Within LDA, Se replacing S in a sheet of HfS2 (1 out of 24) is found to have an ionization potential of 6.51 eV.